Within r2SCAN+rVV10, a surface Zr atom (bonded to 6 O, and to O of the adsorbate; 1.4 Å below the adsorbate-free surface's top heavy atom) beside reacted SiMe3(OMe) (split into C3H9Si (on O) and CH3O (on Zr)) on bare monoclinic ZrO2(-111) (coverage 0.75 per nm²) (remark: other products may be lower) is found to have a shortest bond length Zr-O of 2.04 Å, a longest bond length Zr-O of 2.28 Å and a bond length Zr-O (to the adsorbate) of 2.14 Å.

An N atom (in C4H12NSi; bonded to 2 C and Si, and to Hf of the surface) of the adsorbed product of the step O-H* + SiH2(NEt2)2 → O-SiH2(NEt2)* + HNEt2 on hydroxylated monoclinic HfO2(-111), with 2.3 terminal OH, 2.3 bridging OH and 2.3 H2O per nm² (coverage 0.76 per nm²) was studied in HSE06 ΔSCF on r2SCAN+rVV10 geometries (remark: its lab check passed, but had no case like this; the product may have lower forms), where its core-level N 1s binding energy (from the vacuum level of the adsorbate-free surface, calibrated to one measured line) equals 403.61 eV.

the gas-phase oxidative addition of HF to Ni(CO)₃ to form NiHF(CO)₃ was studied in PW6B95-D3(BJ)//ωB97X-D3(BJ) (remark: the same calculation in ωB97M-V missed its lab check on transition metals' reaction enthalpies; the path may end in a higher isomer of the product), where its reaction enthalpy at 298 K equals 98.3 kJ/mol.

Within DFT (PBEsol), the band of the antisymmetric Ru-C stretch of CH bonded to two C and Ru (the lower in wavenumber of 2 such; 3 modes per cell) at the reacting site after the step RuCp2 → C10H9Ru* + H* (RuCp2 dissociates at a C-H bond of a ring) on Ru(0001), with a quarter layer of O in hcp hollows (2×2) (simulation cell of 1.0 nm²) (remark: the product may have lower forms) is found to have a mean length of the stretching bonds of 2.166 Å.

Within r2SCAN+rVV10 with HSE06 band edges, C incorporated on the Mg sublattice in ordered Mg₀.₅Zn₀.₅Se [P4̄m2] (atomically ordered alloy) (remark: the host's gap may be too narrow) is found to have a transition level above valence band (-1/-2) of 2.54 eV and a transition level below conduction band (-1/-2) of 0.41 eV.

Within hybrid DFT (HSE06), a defect pair of As incorporated on the N sublattice and a vacant N site in GaN (spin magnetic moments of 0 and 1 μB in charge states +3 and +2, respectively, metastable in charge state +2) (remark: one charge is never the lowest (negative U); such barriers missed their lab check, and real ones can be far lower) is found to have a Marcus capture barrier (electron capture at charge +3) of 0.95 eV, a classical capture barrier from the configuration-coordinate curves (hole capture at charge +2) of 0.02 eV and a Marcus capture barrier (hole capture at charge +2) of 0.03 eV.

The band of the Si-N stretch of NH2 bonded to Si (the lower in wavenumber of 2 such; 2 modes per cell) at the reacting site after the step N-H* + SiMe3(NMe2) → N-SiMe3* + HNMe2 on NH₂/NH-terminated amorphous Si₃N₄ (4.3 NH₂/nm², 4.3 NH/nm²) (simulation cell of 1.2 nm²) was studied in r2SCAN+rVV10 (remark: one small patch, and a learned potential made the glass; the product may have lower forms), where its mean length of the stretching bonds equals 1.738 Å and its Cartesian force constant between the bond's two atoms (along the bond) equals 18.9 eV/Å².

A freestanding 1.99-nm-thick (001)-oriented thin film of Al₃Hf [I4/mmm] (D0_22, 9-layer slab with Al termination on both sides, T = 300 K, transport along [110]) was studied in DFT (r2SCAN) (remark: not checked against measurements), where its ballistic conductance per width (Fermi level shifted by -0.2 eV) equals 9.36 G₀/nm, its ballistic conductance per width (Fermi level shifted by -0.1 eV) equals 9.39 G₀/nm, its ballistic conductance per width (Fermi level shifted by +0.1 eV) equals 9.64 G₀/nm and its ballistic conductance per width (Fermi level shifted by +0.2 eV) equals 9.83 G₀/nm.

Within r2SCAN+rVV10, an α-In2Se3-type monolayer of GaInSe2Te (Se-Ga-Te-In-Se from the bottom) (the polar form is the one with its fourfold metal below, uniform polarization reversal at fixed lattice, starting with the fourfold metal below and sixfold above, s is the path length over all atoms) (remark: not checked against measurements; rough, as the gap is nearly or fully closed) is found to have a height of the middle anion above the metals' mean at s = 2.45 Å of -0.12 Å, a height of the middle anion above the metals' mean at s = 2.75 Å of -0.20 Å, a height of the middle anion above the metals' mean at s = 3.14 Å of -0.29 Å, a height of the middle anion above the metals' mean at s = 3.49 Å of -0.36 Å, a height of the middle anion above the metals' mean at s = 3.87 Å of -0.44 Å and a height of the middle anion above the metals' mean at s = 4.23 Å of -0.48 Å.

Within HSE06 ΔSCF on r2SCAN+rVV10 geometries, a surface Al atom (bonded to 3 O, and to Cl of the adsorbate; 0.4 Å above the adsorbate-free surface's top heavy atom; one of 3 alike) beside intact adsorbed GaCl3 on pristine α-Al₂O₃(0001) (adsorbate coverage of 0.73 per nm²) (remark: its lab check passed, but had no case like this) is found to have a core-level Al 2p3/2 binding-energy shift (relative to the substrate's own line) of 0.48 eV.

Within DFT (r2SCAN), vanadium interstitial migration in Si₂N₂O [Cmc2₁] (path: the lowest for long-range travel along one line, charge +2) (remark: a rival form or path lies close; not checked against measurements) is found to have a migration volume (positive if pressure raises the barrier) of 8.3 Å³.

Cu at the coincidence interface of W(001) with TiN(001) (one solute atom per 0.80 nm², matched at 8:9 surface cells, rotated by 45°, TiN strained by -0.2% and -0.2%) was studied in DFT (r2SCAN) (remark: this method missed its lab check; an idealized interface, with no sites tried inside the TiN), where its Rice-Wang change in the work of separation per solute atom (negative if embrittling) (solute on the TiN fracture surface) equals 3.15 eV and its change in the work of separation per area (solute on the TiN fracture surface) equals 0.63 J/m².

Within DFT (r2SCAN), an In atom (bonded to 5 O; 3.75 Å from the defect) at an O vacancy (charge 0; the missing O was bonded to 4 Zn; nearest metals Zn at 1.6 Å, Zn at 1.7 Å, Zn at 1.8 Å, Zn at 2.0 Å and Zn at 3.4 Å) in amorphous In-Zn oxide (In:Zn = 1:5) (remark: not checked against measurements; a learned potential made the glass; with the core hole its sign may differ) is found to have an initial-state In 1s binding-energy shift (relative to its element's mean in the defect-free film) of 0.10 eV and an initial-state In 1s binding-energy shift (relative to the same atom without the defect) of 0.06 eV.

The reaction GeCl2(g) → GeCl2* (addition to dangling bonds; the Ge atom bridges the two sites) at the two atoms of one dimer (bare Ge and bare Ge) on otherwise Cl-terminated Ge(001)-(2×1) (surface supercell of 2.56 nm²) was studied in rev-vdW-DF2//r2SCAN+rVV10 (remark: not checked against measurements), where its reaction energy (from the separated reactants to the product) equals -0.66 eV.

N adatom on clean TaC(100) (0.78 adsorbates per nm²) was studied in r2SCAN+rVV10, where its deformation energy of the surface equals 0.91 eV, its interaction energy of the deformed adsorbate and surface equals -6.04 eV, its nonlocal dispersion term of the adsorption energy equals -0.09 eV, its zero-point energy change on adsorption equals 0.11 eV and its highest harmonic wavenumber of the adsorbate equals 1231 cm-1.

Within r2SCAN+rVV10, one Pb atom on free-standing monolayer 1T-PtSe2 with one Se vacancy in the upper face (remark: not checked against measurements; may not be converged; assumes that the spin changes freely) is found to have a barrier to pass through the sheet from where it lands (from above) of 2.94 eV and a barrier to pass through the sheet from where it lands (from below) of 1.92 eV.

An O atom (bonded to 2 In and 1 Ga at 1.82 to 2.18 Å) in amorphous ternary oxide containing indium and gallium in a mole ratio of 1 to 2 (defect-free quenched configuration #8) was studied in LAK on r2SCAN geometries (remark: such values missed their lab check; a learned potential made the glass), where its quadrupole coupling C_Q of ¹⁷O equals 4.86 MHz.

The band of the Al-O stretch of OH bonded to Al (mixed with the motion of the slab's own bonds; one mode per cell) at the reacting site after the step O-H* + Hf(NMe2)4 → O-Hf(NMe2)3* + HNMe2 on AlN(10-10), with one OH on each top Al and one H on each top N (0.9 nm² cell) was studied in DFT (PBEsol) (remark: not checked against measurements; the product may have lower forms), where its infrared intensity (per cell, field normal to the surface) equals 5.4 km/mol.

The etch step (*O)2Si(OH)2 + H2O(g) → (*O)Si(OH)3 + *OH (H2O breaking the Si-O back bond; once the site has reacted with 1 H2O) on α-quartz SiO₂(101̄0) with 7.6 vicinal silanols per nm² (in-plane cell area of 1.31 nm²) was studied in transition-state theory on r2SCAN+rVV10 (remark: this method missed its lab check on barriers; a higher saddle may lie on the way), where its log10 of the rate of crossing the barrier in s⁻¹ (from the gas at 1 Torr, per free site, 25 °C) equals -16.4, its log10 of the rate of crossing the barrier in s⁻¹ (from the gas at 1 Torr, per free site, 250 °C) equals -8.7, its log10 of the rate of crossing the barrier in s⁻¹ (from the gas at 1 Torr, per free site, 600 °C) equals -4.5, its log10 of the rate constant of crossing the barrier in s⁻¹ (from the adsorbed state, 25 °C) equals -15.9, its log10 of the rate constant of crossing the barrier in s⁻¹ (from the adsorbed state, 250 °C) equals -3.8 and its log10 of the rate constant of crossing the barrier in s⁻¹ (from the adsorbed state, 600 °C) equals 2.5.

A freestanding 0.71-nm-thick (111)-oriented thin film of Ag [Fm3̄m] (3 atomic planes, ordered array of 6.9 H adatoms per nm² on the upper surface, at 300 K, current flow in the [101̄] direction) was studied in DFT (r2SCAN) (remark: not checked against measurements; the adsorbed layer is unstable against desorbing as molecules), where its ballistic conductance per width (Fermi level shifted by -0.2 eV) equals 4.82 G₀/nm, its ballistic conductance per width (Fermi level shifted by -0.1 eV) equals 4.73 G₀/nm, its ballistic conductance per width (Fermi level shifted by +0.1 eV) equals 4.78 G₀/nm and its ballistic conductance per width (Fermi level shifted by +0.2 eV) equals 5.31 G₀/nm.

Within hybrid DFT (HSE06), P on Si's site near the interface of SiO2 on Si0.75Ge0.25(001) strained to Si (a-SiO₂ side, 1.1 Å from interface 1, site with 4 O nearest neighbors) (remark: one site in one model) is found to have a net spin moment (charge state -1) of 0.00 μB, a length of the P atom's shortest bond, to O (charge state -1) of 1.602 Å and an intrinsic atomic orbital (IAO) charge of the P atom (charge state -1) of 1.32 e.

Within TASK, W substituting for Ga near the a-Al₂O₃/a-InGa₃Zn₂O₈ interface (distance from interface 1 into the amorphous InGa₃Zn₂O₈: 0.6 Å) (remark: one site in one model; one charge is only metastable; includes a wider rearrangement of the stack; an unsure charge correction) is found to have a transition level above valence band of amorphous InGa3Zn2O8 (+3/+2) of 4.08 eV and a transition level above valence band of amorphous InGa3Zn2O8 (+3/+1) of 3.31 eV.

The etch step (*Si)2SnF2 → the surface without it + SnF2(g) (SnF2 leaving; once the site has reacted with 1 F2; Sn in place of the reacting Si atom) on F-terminated Si(100)-(2×1) (one F per dimer atom) (in-plane cell area of 1.18 nm²) was studied in r2SCAN+rVV10 (remark: the saddle covers only a later part of the step; the saddle may be that of another motion), where its zero-point correction to the activation barrier equals -0.07 eV.

Y/Mo co-doped orthorhombic Pbcn HfO₂ with 6.25% Y and 3.12% Mo on the cation sites (σ = 0, single SQS configuration, Hf₂₉Y₂MoO₆₄) was studied in HSE06 on r2SCAN+rVV10 geometries (remark: not checked against measurements), where its calculated band gap (counting any defect levels) equals 3.69 eV.